DFT results

At the TASK level, S on O's site near the interface of amorphous HfO2 on monolayer MoS2 (5.5 Å into the amorphous HfO2 from interface 2, at a site bonded to 3 Hf) (remark: one site in one model; a metastable level in HSE06; the same calculation in HSE06 missed its lab check) shows a (+1/0) charge transition level above the VBM of monolayer MoS2 of 0.79 eV. According to HISS, interstitial O near the interface of amorphous SiO2 on monolayer MoS2 (7.8 Å into the amorphous SiO2 from interface 2, bonded to 1 O + 1 Si at charge 0, bonded to 2 Si at charge -2) (remark: one site in one model; the same calculation in HSE06 missed its lab check) has a (0/-2) charge transition level above the VBM of monolayer MoS2 of 1.16 eV. At the HSE06+D3(BJ) level, an O vacancy near the interface of amorphous Al2O3 on monolayer MoS2 (6.2 Å into the amorphous Al2O3 from interface 1, at a site bonded to 3 Al) (remark: one site in one model; one charge is only metastable; a nearby site is lower; a lower state of another sort isn't counted; includes a wider rearrangement of the stack; not converged with the cell's size; a lower structure may be missing; this method missed its lab check) shows a (+2/+1) charge transition level above the VBM of monolayer MoS2 of 3.35 eV, a (+2/+1) charge transition level relative to the monolayer MoS2 CBM, measured downward of -1.23 eV, a (+2/+1) charge transition level above the a-Al2O3 VBM of 4.17 eV, a trap depth below the conduction band of amorphous Al2O3, +2/+1 transition of 1.27 eV, a (+2/0) charge transition level above the VBM of monolayer MoS2 of 2.93 eV and a (+2/0) charge transition level relative to the monolayer MoS2 CBM, measured downward of -0.81 eV.